| Compound | Symmetry | Theory | Result |
|---|---|---|---|
| CaIrInSn | Amm2 | r2SCAN | Fermi-level DOS including spin-orbit effects 0.40 per eV per atom |
| HfCl₃ | P6₃/mcm | r2SCAN+rVV10 | Fermi-level DOS including spin-orbit effects 0.16 per eV per atom; cohesive energy including spin-orbit coupling 4.57 eV per atom |
| BaAuZn₂Ga | I4mm | r2SCAN | Fermi-level DOS including spin-orbit effects 0.48 per eV per atom |
| SrYPt₂ | P4/mmm | r2SCAN | Fermi-level DOS including spin-orbit effects 0.45 per eV per atom |
| Nb₂V₃W₂ | C2/m | r2SCAN | Fermi-level DOS including spin-orbit effects 1.11 per eV per atom; cohesive energy including spin-orbit coupling 5.97 eV per atom |
| Tl₂SbSe₃ | C2/m | r2SCAN+rVV10 | Fermi-level DOS including spin-orbit effects 0.03 per eV per atom |
| MgWNi6 | P4/mmm | r2SCAN | Fermi-level DOS including spin-orbit effects 0.20 per eV per atom; cohesive energy including spin-orbit coupling 4.68 eV per atom |
| Y₂IrGa₂ | C2/m | r2SCAN | Fermi-level DOS including spin-orbit effects 0.49 per eV per atom |
| Y₂PtAu₃Ga₄ | P-4m2 | r2SCAN | Fermi-level DOS including spin-orbit effects 0.45 per eV per atom |
| Ba₂Zn₂SbAsF₂ | P4mm | r2SCAN | Fermi-level DOS including spin-orbit effects 0.011 per eV per atom |
| Ti₅Si₂Te₂ | Cmce | r2SCAN | Fermi-level DOS including spin-orbit effects 0.44 per eV per atom |
| MgNiSn₂ | Cmcm | r2SCAN | Fermi-level DOS including spin-orbit effects 0.37 per eV per atom |
| NiIr₂Zn₄ | I4/mmm | r2SCAN | Fermi-level DOS including spin-orbit effects 0.18 per eV per atom; cohesive energy including spin-orbit coupling 3.55 eV per atom |
| Np₂MnIr₃ | R-3m | r2SCAN | Fermi-level DOS including spin-orbit effects 1.15 per eV per atom |
| La₄MgSn₁₂ | Im-3m | r2SCAN | Fermi-level DOS including spin-orbit effects 0.43 per eV per atom |
| Sn₃SbTe₄ | I4/mmm | r2SCAN+rVV10 | Fermi-level DOS including spin-orbit effects 0.34 per eV per atom |
| LaSnSb₂ | P4/mmm | r2SCAN+rVV10 | Fermi-level DOS including spin-orbit effects 0.58 per eV per atom |
| Ba₃Ga₂SnSi | Imm2 | r2SCAN | Fermi-level DOS including spin-orbit effects 0.33 per eV per atom |
| CaNi₄SbP₂ | P4/mmm | r2SCAN | Fermi-level DOS including spin-orbit effects 0.65 per eV per atom |
| Y3Ni2Sn3 | Cmcm | r2SCAN | Fermi-level DOS including spin-orbit effects 0.37 per eV per atom |
| Y₃TaRu₄ | P4/mmm | r2SCAN | Fermi-level DOS including spin-orbit effects 0.36 per eV per atom; cohesive energy including spin-orbit coupling 5.90 eV per atom |
| Y₃SbP₂ | P-3m1 | r2SCAN | Fermi-level DOS including spin-orbit effects 0.16 per eV per atom |
| LiV₃I₈ | R-3m | r2SCAN+U+rVV10 | Fermi-level DOS including spin-orbit effects 0.46 per eV per atom |
| PuNiAs | P63/mmc | r2SCAN | Fermi-level DOS including spin-orbit effects 1.75 per eV per atom |